compound	space group	system	functional	mean tensile surface stress (τ11 + τ22)/2 [N/m]
(001) CuGaAl4Se8 surface	P-42m	top layer a half layer of Cu, then 2 Se	r2SCAN meta-GGA	0.1
(100) GeTe2 surface	I-42d	top layer a half layer of Ge, then 2 Te	r²SCAN+rVV10	0.7
(010) weberite-type La3NbO7 surface	Pnma	top layer La, then 2 O	r2SCAN meta-GGA	-0.6
(111) beta-WB surface	-	top layer B, then W	r2SCAN meta-GGA	6.1
Ba2Cu2HfSe5	C2/m	(31-1) surface, ending in Cu over Ba	r²SCAN+rVV10	0.5
(010) Zr2TaC2 surface	C2/c	top layer Zr, then ZrC2	r2SCAN meta-GGA	0.7
(001) CoB surface	Pnma	top layer CoB, then CoB	r2SCAN meta-GGA	2.1
(100) GaRuSbO6 surface	P42nm	top layer O (out of 3 O), then 2 O (out of 3 O) and GaRuSb	r2SCAN meta-GGA	0.2